Computed values

P21/c Hf0.5Zr0.5O2 with 3.12% of the cations replaced by Ca, charge-balanced by O vacancies at 1.56% site concentration, ε_xx = ε_yy = +2% referred to the polar phase's (001) plane, this phase's own lowest-energy orientation, one SQS realization, Zr16Hf15CaO63 by HSE06 on r2SCAN+rVV10 geometries (remark: not checked against measurements) -> energy relative to the polar Pca21 film -90.0 meV per formula unit